First-principles data

With DFT (LDA), we obtain for the (110) surface of Y3CTe (Cmcm) (14.6 Å film) a calculated band gap of 0.00 eV. Calculations on La substituting for Sr (12-fold site) in Sr3Pt4Ge2 (C2/m) (1 in 9) with WC (remark: doubtful: it includes the strain energy of another functional's geometry) yield a substitution energy of -0.56 eV. Calculations on 1T-NbTe2 (P-3m1, trigonal) with rev-vdW-DF2 yield a density of states within about 0.4 eV of the Fermi level of 0.606 states/eV per atom. With BEEF-vdW, we obtain for the (10-10) surface of In5Sn (R32) (9.9 Å film) a work function of 4.12 eV. With DFT-PBEsol, we obtain for arsenic incorporated on the tellurium sublattice (As_Te) (site 2 of 3) in SnSiTe3 (P-1, triclinic) (1 in 18) a lattice constant a of 4.139 Å, a lattice constant b of 7.664 Å, a lattice constant c of 10.37 Å, a mean distance from the doped site to its 3 nearest neighbours of 2.708 Å and a change in volume per atom of -1.962 %. With DFT-PBEsol, we obtain for the (11-20) facet of Sr2CuSi (R3m, rhombohedral) (10.4 Å film) a work function of 2.90 eV. Calculations on a neutral interstitial carbon atom (C_i) in Cr8Ru (I4/mmm, tetragonal) (27-atom cell) with AM05 yield a density of states within about 0.4 eV of the Fermi level of 1.043 states/eV per atom. Calculations on BaSrAg2Sb2 (P-3m1) with B1WC yield a calculated widest gap near the Fermi level of 0.662 eV and a calculated gap between filled and empty levels of 0.662 eV. With r2SCAN+D3(BJ), we obtain for niobium incorporated on the silicon sublattice (Nb_Si) in β-Y2Si2O7 (1 in 6) a calculated widest gap near the Fermi level of 3.927 eV and a calculated gap between filled and empty levels of 0.940 eV. Calculations on tin incorporated on the bismuth sublattice (Sn_Bi) in PtPd4Bi (C2/m, monoclinic) (1 in 6) with MACE-MPA-0 (machine-learned potential) yield a substitution energy of -0.94 eV. With DFT-PBEsol, we obtain for Sr2Pt4CuAl3 (P-4m2, tetragonal) a density of states within about 0.4 eV of the Fermi level of 0.446 states/eV per atom. With r2SCAN+D3(BJ)-ATM, we obtain for the (001) facet of LaRhGe2 (Cmcm, orthorhombic) (4.3 Å film) a surface energy of 1.33 J/m2.